Calculated properties

r2SCAN+SOC run on CaRuZn (space group C2/m), Hf substituting for Ca, 1 in 12 finished: DOS within ~0.4 eV of E_F = 0.624 states/eV per atom
GFN1-xTB (tight binding) run on Zr2S3 (space group P-31c), neutral Zr vacancy (site 3 of 3), 40-atom cell finished: DOS within ~0.4 eV of E_F = 1.907 states/eV per atom
r²SCAN run on Ga3In4Te6Se (space group P-1), neutral tellurium on the gallium site (site 1 of 2), 28-atom supercell finished: DOS within ~0.4 eV of E_F = 0.409 states/eV per atom
r²SCAN run on Ti-W compound TiW (space group R3), substitutional vanadium impurity at the titanium site (12-fold site), sublattice concentration 1/16 finished: DOS within ~0.4 eV of E_F = 0.977 states/eV per atom
DFT-LDA run on Ti-Ag-Al compound TiAg2Al (space group Fm-3m) finished: DOS within ~0.4 eV of E_F = 0.718 states/eV per atom
GGA-PBEsol run on Pd-Tl compound PdTl2 (space group I4/mcm), substitutional lithium impurity at the palladium site, sublattice concentration 1/8 finished: DOS within ~0.4 eV of E_F = 0.406 states/eV per atom
r²SCAN run on Nb-Pd compound NbPd2 (space group Immm), substitutional indium impurity at the niobium site, sublattice concentration 1/9 finished: DOS within ~0.4 eV of E_F = 0.632 states/eV per atom
vdW-DF-cx run on Ni-Rh-Al compound NiRhAl4 (space group P4/mmm) finished: DOS within ~0.4 eV of E_F = 0.457 states/eV per atom